Calculated properties

Au diffusion along the Σ5 (310)[001] symmetric tilt grain boundary in fcc Rh by RPBE (remark: the same calculation in r2SCAN missed its lab check) -> ΔE_sub of Au relative to the most stable Au state there 0.00 eV, relative energy of the substitutional Au–vacancy pair on Rh sites, referenced to the most stable Au state there 0.96 eV, energy of the Au interstitial/interstitialcy relative to the lowest-energy Au configuration there 0.94 eV
gold diffusion in bulk face-centered cubic iridium by r2SCAN (remark: this method missed its lab check) -> ΔE_sub of Au relative to the most stable Au state there 0.00 eV, relative energy of the substitutional Au–vacancy pair on Ir sites, referenced to the most stable Au state there 1.33 eV